Calculated properties

Li3P3O3N4 (space group P-6) | r²SCAN | crystal density: 2.71 g cm⁻³ | crystal binding energy relative to isolated atoms: 4.76 eV/atom
LiPtIn2 (space group Fm-3m), (110) surface | r²SCAN | vacuum work function: 3.8 eV
6R-TaSe2 (space group R3m) | r2SCAN+rVV10 | E_form: -0.9 eV/atom
Ru-Os-Ir compound RuOsIr2 (space group R3m), (0001) facet | learned potential, on a structure that it relaxed and DFT didn't | MLIP adsorption energy E_ads of N at the MLIP-relaxed geometry: 0.39 eV | MLIP adsorption energy E_ads of O at the MLIP-relaxed geometry: 1.15 eV | difference in adsorption energies E_ad(N) − E_ad(O) predicted by an ML potential on its own relaxed structures: -0.76 eV
molybdenum aluminum silicide Mo5AlSi9 (space group I4), non-spin-polarized | r²SCAN | E_form: -0.5 eV/atom
Al/Si(110) interface with an interlayer of 3 atomic layers of AlP | Our DFT code (r2SCAN) | energy barrier for electrons: 1.05 eV
Ni3Ga/Ni(111) surface (T = 50 °C) | VASP (RPBE) | minimum exchange energy with the second layer: 0.48 eV | E_ads,CO: -1.44 eV | stretching frequency ν(C–O) for top-site CO: 2047 cm-1 | adsorbed CO coverage: 0.50 ML
C-face 3C-SiC(111) terminated with 2/3 ML CN and 1/3 ML As under −1.7% strain | VASP (PBE) (remark: counted from the hydrogen-terminated face) | surface stress change: -6.72 N/m
copper rhodium oxide CuRhO2 (space group P63/mmc) | HSE | theoretical E_g (direct): 3.00 eV
Sr-Pd-Pt compound Sr2PdPt (space group Fm-3m), (110) facet | GGA-PBE | surface energy per unit area: 0.6 J/m²
crystal of WSe2 with niobium doping of 10^17.1 per cm³, thermally annealed at 425 °C following 1000 °C growth at anion share 0.3 under hydrogen at 10^−3.5 bar | Our DFT code (r2SCAN) | common logarithm of the number of holes per cubic centimeter: 17.02 | chemical-potential supersaturation: -1.55 eV
lead lutetium vanadium oxide PbLu3V4O16 (space group I-42m) | r²SCAN | E_form: -2.9 eV/atom